When a (0001) slab of ordered Sn0.5Ge0.5 (R-3m) (14.4 Å slab, dangling bonds saturated with H) is calculated with PBEsol (remark: doubtful: it includes the strain energy of another functional's geometry), the E_surf with the bulk solid and H2 molecules as reference states is 0.409 J m⁻².